First-principles data

r2SCAN run on platinum ditelluride [P-3m1], Pb-for-Pt substitution (PbPt), site fraction 1/9 finished: near-Fermi-level density of states (DOS, window half-width ≈ 0.4 eV) = 0.379 states/eV per atom
r2SCAN run on Ta5Au [Cmmm] finished: mean atomic volume = 17.7 Å³ per atom
PBEsol+D3(BJ) run on rhombohedral KO3I [R3m], (11-20) surface, 12.3 Å film (remark: doubtful: it includes the strain energy of another functional's geometry) finished: surface energy per unit area = 0.39 J/m²
HSE06 run on HfTiSnS6, neutral Ti-on-Hf antisite defect (TiHf) in a sheet, 36-atom supercell finished: calculated maximum bandgap in the neighbourhood of the Fermi energy = 1.364 eV, calculated electronic gap between occupied and empty levels = 1.364 eV
BEEF-vdW run on HgO [P3221], Mn substituting for Hg, 1 in 12 (remark: doubtful: the moment doesn't fit the electron count, so bands are partly filled on this k-mesh) finished: total spin moment m_s of the cell = 4.558 μ_B, highest spin moment of any atom = 4.010 μ_B
HISS run on (100)-oriented BaFeSi3 surface [I4mm], t_film = 6.4 Å finished: near-Fermi-level density of states (DOS, window half-width ≈ 0.2 eV) = 0.187 states/eV per atom, spin polarisation near the Fermi level = 6.62 %, highest spin moment of any atom = 2.851 μ_B
LDA run on Cu3AsS2Se2 [Fmm2] finished: near-Fermi-level density of states (DOS, window half-width ≈ 0.4 eV) = 0.334 states/eV per atom
LDA run on Sr4ZnCdGe4O2S12 [P-4] finished: average electron effective mass = 0.25 m_e
HSE06 run on SrNi2P2 [I4/mmm], (100) surface, 15.6 Å film finished: E_vac − E_F = 4.04 eV
PBEsol run on Rh2Co3 [R-3m] finished: mean atomic volume = 11.9 Å³ per atom
PET-MAD-S 1.6 (machine-learned potential) run on ordered CdS0.75Se0.25 [R3m], Hg-for-Cd substitution (HgCd) (site 1 of 8), site fraction 1/24 finished: ΔE_sub = 1.21 eV
PBEsol run on (11-20)-oriented Hf4GeC2P surface [P-6m2], t_film = 6.6 Å finished: near-Fermi-level density of states (DOS, window half-width ≈ 0.2 eV) = 0.518 states/eV per atom
r2SCAN run on SrV3O7 [Pmmn], Au-for-vanadium substitution (Au_V) (10-fold site), 16.7% Au doping finished: calculated maximum bandgap in the neighbourhood of the Fermi energy = 0.375 eV, calculated electronic gap between occupied and empty levels = 0.375 eV
r2SCAN+SOC run on (010)-oriented Y4CuIn surface [P21/m], t_film = 10.4 Å (remark: doubtful: it includes the strain energy of another functional's geometry) finished: surface energy per unit area = 1.19 J/m²
HSE06 run on SnZnSSe, 2D form (remark: doubtful) finished: electron affinity χ = 3.66 eV
PET-OMAD-S (machine-learned potential) run on Al5P2AsSb2 [Imm2] finished: mean atomic volume = 24.0 Å³ per atom